Task: estimate the r2SCAN+rVV10 result for antipolar orthorhombic Pbca ZrO2 with cation fractions of 3.12% gadolinium and 3.12% niobium (fully relaxed Zr30GdNbO64 supercell, one special quasi-random structure) (remark: not checked against measurements).
Answer: total energy difference with respect to the polar Pca2_1 polymorph -14.2 meV per formula unit

Q: What does r2SCAN+rVV10 give for monoclinic Hf0.5Zr0.5O2, space group P21/c, doped with calcium (9.38% of cation sites) and containing 4.69% compensating oxygen vacancies (fully relaxed Zr15Hf14Ca3O61 supercell, one special quasi-random structure) (remark: not checked against measurements; a more distorted form of the stress-free polar phase is lower)?
A: The total energy difference with respect to the polar Pca2_1 polymorph is -40.7 meV per formula unit.

Q: What does PBEsol give for charge-compensated Y-doped tetragonal Hf0.5Zr0.5O2 (P42/nmc) with Y on 18.8% of cation sites and vacancies on 4.69% of O sites (fully relaxed Hf13Zr13Y6O61 supercell, one special quasi-random structure) (remark: the same calculation in r2SCAN+rVV10 missed its lab check; the polar phase is strongly distorted; a more distorted form of the stress-free polar phase is lower; the tetragonal cell is distorted, and is tetragonal only on average; nearer to cubic than to tetragonal)?
A: The total energy difference with respect to the polar Pca2_1 polymorph is -70.4 meV per formula unit.

Q: What does HSE06 on r2SCAN+rVV10 geometries give for non-polar orthorhombic (Pbcn) HfO2 with Fe on 18.8% of the cation sites and compensating vacancies on 4.69% of the O sites (stress-free, one quasi-random Hf26Fe6O61 cell) (remark: not checked against measurements)?
A: The total energy difference with respect to the polar Pca2_1 polymorph is -17.3 meV per formula unit.

Q: What does HSE06 on r2SCAN+rVV10 geometries give for monoclinic (P21/c) Hf0.5Zr0.5O2 with Fe on 6.25% of the cation sites and compensating vacancies on 1.56% of the O sites (stress-free, one quasi-random Hf15Zr15Fe2O63 cell) (remark: not checked against measurements)?
A: The total energy difference with respect to the polar Pca2_1 polymorph is -68.4 meV per formula unit.

Q: What does HSE06 on r2SCAN+rVV10 geometries give for antipolar orthorhombic (Pbca) ZrO2 with Ge on 12.5% of the cation sites, with the dopants clustered on neighbouring sites (Zr28Ge4O64 supercell, zero stress) (remark: not checked against measurements)?
A: The total energy difference with respect to the polar Pca2_1 polymorph is 73.4 meV per formula unit.

Task: estimate the LDA result for Lu-Nb co-doped Pbcn HfO2 (6.25 cat.% Lu, 6.25 cat.% Nb) (fully relaxed Hf28Lu2Nb2O64 supercell, one special quasi-random structure) (remark: not checked against measurements).
Answer: total energy difference with respect to the polar Pca2_1 polymorph 119.5 meV per formula unit

Q: What does r2SCAN give for monoclinic ZrO2, space group P21/c, doped with yttrium (12.5% of cation sites) and containing 3.12% compensating oxygen vacancies (fully relaxed Zr28Y4O62 supercell, one special quasi-random structure) (remark: not checked against measurements; a more distorted form of the stress-free polar phase is lower)?
A: The total energy difference with respect to the polar Pca2_1 polymorph is -42.5 meV per formula unit.